Simulation summary

amorphous phase of In-Ga-Zn-O with 3:2:1 cation stoichiometry, O atom (bonded to 1 In, 1 Ga and 1 Zn at 1.86 to 2.13 Å), defect-free, quenched sample 1 | r²SCAN (remark: such values missed their lab check; a learned potential made the glass) | ¹⁷O QCC (C_Q): 5.07 MHz | asymmetry parameter of the nuclear quadrupole interaction: 0.15
reduced-density amorphous InGaZnO4 (ρ = 4.75 g cm⁻³), O atom (bonded to 1 Ga and 2 Zn at 1.83 to 2.02 Å), defect-free, quenched sample 5 | LAK on r2SCAN geometries (remark: such values missed their lab check; a learned potential made the glass) | ¹⁷O QCC (C_Q): 5.02 MHz
amorphous In2O3 (a-In2O3), O atom (bonded to 4 In at 2.17 to 2.23 Å), defect-free, quenched sample 2 | r2SCAN with semicore states (remark: such values missed their lab check; a learned potential made the glass) | ¹⁷O QCC (C_Q): 2.64 MHz
amorphous In-Ga-Zn oxide (In:Ga:Zn = 1:1:4), O atom (bonded to 1 In, 1 Ga and 2 Zn; 2.93 Å from the defect) at an O vacancy holding one H (charge +1; as H on metal; the missing O was bonded to 1 In and 2 Zn; nearest metals Zn at 1.8 Å, In at 2.0 Å, Zn at 3.0 Å, Zn at 3.1 Å and Ga at 3.1 Å) | HSE06 on r2SCAN geometries (remark: such values missed their lab check; a learned potential made the glass; the sign means little, as η is near 1) | ¹⁷O QCC (C_Q): -3.54 MHz
amorphous phase of In-Ga-Zn-O with 1:4:1 cation stoichiometry, O atom (bonded to 4 Ga; 3.47 Å from the defect) at an O vacancy holding two H (charge +2; as one H on metal and a hydroxyl; the missing O was bonded to 3 Ga; nearest metals Ga at 1.8 Å, Ga at 2.4 Å, Ga at 2.8 Å, Ga at 2.9 Å and Ga at 3.1 Å) | r²SCAN (remark: such values missed their lab check; a learned potential made the glass) | ¹⁷O QCC (C_Q): 3.20 MHz | asymmetry parameter of the nuclear quadrupole interaction: 0.70
amorphous phase of In-Ga-Zn-O with 4:1:1 cation stoichiometry, O atom (bonded to 3 In and 1 Zn; 2.51 Å from the defect) at interstitial H (charge +1; as a hydroxyl; nearest metals In at 2.3 Å, In at 2.6 Å, Zn at 2.6 Å, In at 2.6 Å and In at 2.8 Å) | HSE06 on r2SCAN geometries (remark: such values missed their lab check; a learned potential made the glass) | ¹⁷O QCC (C_Q): 2.45 MHz
amorphous In-Ga-Zn oxide (In:Ga:Zn = 10:1:1), O atom (bonded to 3 In and 1 Zn; 3.91 Å from the defect) at an O vacancy (charge 0; the missing O was bonded to 4 In; nearest metals In at 2.0 Å, In at 2.0 Å, In at 2.5 Å, In at 3.0 Å and Zn at 3.4 Å) | LAK on r2SCAN geometries (remark: such values missed their lab check; a learned potential made the glass; it may ionize in a larger cell) | ¹⁷O QCC (C_Q): -2.32 MHz
amorphous In-Ga-Zn oxide (In:Ga:Zn = 5:1:6), O atom (bonded to 2 In and 1 Ga; 3.51 Å from the defect) at interstitial H (charge -1; as a hydroxyl; nearest metals Zn at 2.4 Å, Ga at 2.5 Å, Zn at 2.6 Å, In at 2.8 Å and In at 3.0 Å) | LAK on r2SCAN geometries (remark: such values missed their lab check; a learned potential made the glass; it may ionize in a larger cell; metals trap two of the electrons, and in HSE06 such forms are almost never as stable as charge +1) | ¹⁷O QCC (C_Q): 4.29 MHz
amorphous In-Ga-Zn oxide (In:Ga:Zn = 3:1:2), O atom (bonded to 2 In, 1 Ga and 1 Zn; 2.66 Å from the defect) at interstitial H (charge +1; as a hydroxyl; nearest metals Ga at 2.4 Å, In at 2.6 Å, In at 2.6 Å, Zn at 2.7 Å and In at 2.8 Å) | HSE06 on r2SCAN geometries (remark: such values missed their lab check; a learned potential made the glass) | ¹⁷O QCC (C_Q): -2.42 MHz
amorphous phase of In-Ga-Zn-O with 1:3:6 cation stoichiometry, O atom (bonded to 1 In, 1 Ga and 1 Zn; 3.07 Å from the defect) at an O vacancy holding two H (charge +2; as one H on metal and a hydroxyl; the missing O was bonded to 1 In, 1 Ga and 2 Zn; nearest metals Ga at 1.9 Å, Zn at 2.0 Å, Zn at 2.2 Å, In at 3.1 Å and Ga at 3.5 Å) | LAK on r2SCAN geometries (remark: such values missed their lab check; a learned potential made the glass) | ¹⁷O QCC (C_Q): 4.09 MHz
amorphous indium zinc oxide with an atomic In:Zn ratio of 1:5, O atom (bonded to 1 In and 3 Zn at 1.91 to 2.16 Å), defect-free, quenched sample 1 | r2SCAN with semicore states (remark: such values missed their lab check; a learned potential made the glass) | ¹⁷O QCC (C_Q): 2.49 MHz
amorphous Ga2O3, O atom (bonded to 3 Ga; 2.47 Å from the defect) at an O vacancy (charge 0; the missing O was bonded to 3 Ga; nearest metals Ga at 1.6 Å, Ga at 1.6 Å, Ga at 3.0 Å, Ga at 3.1 Å and Ga at 3.8 Å) | r²SCAN (remark: such values missed their lab check; a learned potential made the glass; the sign means little, as η is near 1) | ¹⁷O QCC (C_Q): 5.15 MHz | asymmetry parameter of the nuclear quadrupole interaction: 0.98
amorphous phase of In-Ga-Zn-O with 1:3:2 cation stoichiometry, O atom (bonded to 1 Ga and 3 Zn; to 1 Ga and 2 Zn without the defect; 3.53 Å from the defect) at interstitial H (charge +1; as a hydroxyl; nearest metals Zn at 2.2 Å, Zn at 2.4 Å, Ga at 2.4 Å, Zn at 2.5 Å and Zn at 2.5 Å) | HSE06 on r2SCAN geometries (remark: such values missed their lab check; a learned potential made the glass) | ¹⁷O QCC (C_Q): 2.96 MHz
amorphous indium zinc oxide with an atomic In:Zn ratio of 5:1, O atom (bonded to 3 In and 1 Zn; 3.60 Å from the defect) at interstitial H (charge +1; as a hydroxyl; nearest metals Zn at 2.6 Å, In at 2.7 Å, Zn at 2.8 Å, In at 2.9 Å and In at 3.2 Å) | r²SCAN (remark: such values missed their lab check; a learned potential made the glass) | ¹⁷O QCC (C_Q): 3.35 MHz | asymmetry parameter of the nuclear quadrupole interaction: 0.57
amorphous phase of In-Ga-Zn-O with 2:3:1 cation stoichiometry, O atom (bonded to 2 In and 1 Ga; 3.05 Å from the defect) at an O vacancy holding two H (charge +2; as one H on metal and a hydroxyl; the missing O was bonded to 2 In, 1 Ga and 1 Zn; nearest metals Ga at 1.8 Å, In at 2.2 Å, Zn at 2.5 Å, In at 2.5 Å and In at 3.6 Å) | HSE06 on r2SCAN geometries (remark: such values missed their lab check; a learned potential made the glass) | ¹⁷O QCC (C_Q): 6.48 MHz
amorphous phase of In-Ga-Zn-O with 1:1:2 cation stoichiometry, O atom (bonded to 2 In and 1 Zn; 3.12 Å from the defect) at an O vacancy holding two H (charge +2; as one H on metal and a hydroxyl; the missing O was bonded to 2 In and 2 Zn; nearest metals Zn at 1.8 Å, In at 2.1 Å, In at 2.4 Å, Zn at 3.0 Å and Ga at 3.4 Å) | LAK on r2SCAN geometries (remark: such values missed their lab check; a learned potential made the glass) | ¹⁷O QCC (C_Q): 5.21 MHz
amorphous phase of In-Ga-Zn-O with 5:1:3 cation stoichiometry, O atom (bonded to 1 In, 1 Ga and 1 Zn; 3.04 Å from the defect) at an O vacancy holding one H (charge +1; as H on metal; the missing O was bonded to 2 In, 1 Ga and 1 Zn; nearest metals Ga at 2.0 Å, In at 2.3 Å, In at 2.5 Å, Zn at 2.5 Å and In at 3.4 Å) | HSE06 on r2SCAN geometries (remark: such values missed their lab check; a learned potential made the glass; the sign means little, as η is near 1) | ¹⁷O QCC (C_Q): 5.90 MHz
amorphous In-Ga-Zn oxide (In:Ga:Zn = 2:2:1), O atom (bonded to 2 Ga and 1 Zn; 2.92 Å from the defect) at interstitial H (charge +1; as a hydroxyl; nearest metals In at 2.6 Å, Ga at 2.6 Å, In at 2.7 Å, Ga at 2.7 Å and Ga at 3.0 Å) | LAK on r2SCAN geometries (remark: such values missed their lab check; a learned potential made the glass) | ¹⁷O QCC (C_Q): 5.60 MHz
amorphous gallium zinc oxide with an atomic Ga:Zn ratio of 5:1, O atom (bonded to 2 Ga and 2 Zn; to 2 Ga and 1 Zn without the defect; 3.42 Å from the defect) at an O vacancy holding two H (charge +2; as one H on metal and a hydroxyl; the missing O was bonded to 2 Ga and 2 Zn; nearest metals Ga at 1.8 Å, Zn at 2.2 Å, Ga at 2.3 Å, Zn at 2.5 Å and Ga at 3.2 Å) | r²SCAN (remark: such values missed their lab check; a learned potential made the glass) | ¹⁷O QCC (C_Q): -2.83 MHz | asymmetry parameter of the nuclear quadrupole interaction: 0.83
amorphous indium zinc oxide with an atomic In:Zn ratio of 1:2, O atom (bonded to 2 In and 2 Zn; 2.96 Å from the defect) at interstitial H (charge -1; as a hydroxyl; nearest metals Zn at 2.3 Å, Zn at 2.4 Å, Zn at 2.5 Å, In at 2.8 Å and Zn at 3.0 Å) | HSE06 on r2SCAN geometries (remark: such values missed their lab check; a learned potential made the glass; metals trap two of the electrons, and in HSE06 such forms are almost never as stable as charge +1) | ¹⁷O QCC (C_Q): 3.46 MHz
amorphous phase of In-Ga-Zn-O with 1:2:1 cation stoichiometry, O atom (bonded to 1 Ga and 3 Zn; 2.85 Å from the defect) at an O vacancy (charge 0; the missing O was bonded to 1 In, 1 Ga and 1 Zn; nearest metals Ga at 1.6 Å, Zn at 1.8 Å, In at 2.0 Å, Zn at 3.4 Å and Ga at 3.5 Å) | LAK on r2SCAN geometries (remark: such values missed their lab check; a learned potential made the glass) | ¹⁷O QCC (C_Q): -1.07 MHz
amorphous indium gallium oxide with an atomic In:Ga ratio of 1:1, O atom (neighbours Ga at 1.82 Å (which has 4 O), Ga at 2.05 Å (5 O), In at 2.19 Å (5 O); 2.48 Å from the defect) at an O vacancy holding one H (charge -1; as H on metal; the missing O was bonded to 1 In and 2 Ga; nearest metals In at 1.5 Å, Ga at 1.7 Å, Ga at 2.7 Å, Ga at 3.5 Å and In at 3.7 Å) | r²SCAN (remark: such values missed their lab check; a learned potential made the glass; metals trap two of the electrons, and in HSE06 such forms are almost never as stable as charge +1) | ¹⁷O QCC (C_Q): 5.76 MHz | asymmetry parameter of the nuclear quadrupole interaction: 0.09
amorphous Ga-Zn oxide (Ga:Zn = 1:1), O atom (bonded to 2 Ga and 1 Zn; 3.13 Å from the defect) at an O vacancy (charge +2; the missing O was bonded to 1 Ga and 3 Zn; nearest metals Zn at 2.0 Å, Zn at 2.3 Å, Zn at 2.5 Å, Ga at 3.2 Å and Ga at 3.2 Å) | LAK on r2SCAN geometries (remark: such values missed their lab check; a learned potential made the glass; includes a lasting rearrangement of the glass) | ¹⁷O QCC (C_Q): 4.62 MHz
amorphous In-Zn oxide (In:Zn = 2:1), O atom (bonded to 4 In; 3.89 Å from the defect) at an O vacancy (charge 0; the missing O was bonded to 3 In; nearest metals In at 1.7 Å, In at 1.8 Å, In at 2.8 Å, In at 3.3 Å and In at 3.7 Å) | r²SCAN (remark: such values missed their lab check; a learned potential made the glass) | ¹⁷O QCC (C_Q): -3.06 MHz | asymmetry parameter of the nuclear quadrupole interaction: 0.41
amorphous In-Ga-Zn oxide (In:Ga:Zn = 2:1:1), O atom (bonded to 1 In, 1 Ga and 1 Zn; 3.54 Å from the defect) at an O vacancy (charge 0; the missing O was bonded to 3 In and 1 Zn; nearest metals Zn at 1.7 Å, In at 1.8 Å, In at 2.2 Å, In at 2.6 Å and Zn at 3.5 Å) | r²SCAN (remark: such values missed their lab check; a learned potential made the glass) | ¹⁷O QCC (C_Q): 5.42 MHz | asymmetry parameter of the nuclear quadrupole interaction: 0.12
amorphous indium gallium oxide with an atomic In:Ga ratio of 1:2, O atom (bonded to 1 In and 2 Ga; 3.57 Å from the defect) at an O vacancy holding one H (charge +1; as H on metal; the missing O was bonded to 2 In and 2 Ga; nearest metals Ga at 1.8 Å, Ga at 2.2 Å, In at 2.3 Å, In at 2.7 Å and Ga at 3.5 Å) | LAK on r2SCAN geometries (remark: such values missed their lab check; a learned potential made the glass; includes a lasting rearrangement of the glass) | ¹⁷O QCC (C_Q): 4.75 MHz
amorphous phase of In-Ga-Zn-O with 4:2:3 cation stoichiometry, O atom (bonded to 2 In and 2 Zn; 3.95 Å from the defect) at interstitial H (charge -1; as a hydroxyl; nearest metals In at 2.3 Å, Zn at 2.5 Å, In at 2.6 Å, Zn at 2.8 Å and In at 2.9 Å) | HSE06 on r2SCAN geometries (remark: such values missed their lab check; a learned potential made the glass; metals trap two of the electrons, and in HSE06 such forms are almost never as stable as charge +1; includes a lasting rearrangement of the glass; the sign means little, as η is near 1) | ¹⁷O QCC (C_Q): 1.93 MHz
amorphous In-Ga-Zn oxide (In:Ga:Zn = 2:1:3), O atom (bonded to 1 In, 1 Ga and 2 Zn at 1.84 to 2.38 Å), defect-free, quenched sample 2 | HSE06 on r2SCAN geometries (remark: such values missed their lab check; a learned potential made the glass) | ¹⁷O QCC (C_Q): 2.20 MHz
amorphous indium zinc oxide with an atomic In:Zn ratio of 1:1, O atom (bonded to 4 In; 3.28 Å from the defect) at interstitial H (charge -1; as a hydroxyl; nearest metals In at 2.7 Å, In at 2.7 Å, In at 2.9 Å, In at 3.1 Å and Zn at 3.1 Å) | r²SCAN (remark: such values missed their lab check; a learned potential made the glass; it may ionize in a larger cell; metals trap two of the electrons, and in HSE06 such forms are almost never as stable as charge +1; includes a lasting rearrangement of the glass) | ¹⁷O QCC (C_Q): -1.12 MHz | asymmetry parameter of the nuclear quadrupole interaction: 0.49
amorphous Ga-Zn oxide (Ga:Zn = 2:1), O atom (bonded to 3 Ga; 3.24 Å from the defect) at an O vacancy (charge 0; the missing O was bonded to 2 Ga and 1 Zn; nearest metals Ga at 1.5 Å, Ga at 1.7 Å, Zn at 2.2 Å, Ga at 3.2 Å and Ga at 3.3 Å) | HSE06 on r2SCAN geometries (remark: such values missed their lab check; a learned potential made the glass) | ¹⁷O QCC (C_Q): 5.73 MHz
amorphous indium gallium oxide with an atomic In:Ga ratio of 2:1, O atom (bonded to 2 In and 1 Ga; 2.73 Å from the defect) at an O vacancy holding one H (charge +1; as H on metal; the missing O was bonded to 1 In and 2 Ga; nearest metals Ga at 2.1 Å, Ga at 2.5 Å, In at 3.1 Å, Ga at 3.2 Å and Ga at 3.6 Å) | HSE06 on r2SCAN geometries (remark: such values missed their lab check; a learned potential made the glass) | ¹⁷O QCC (C_Q): 5.27 MHz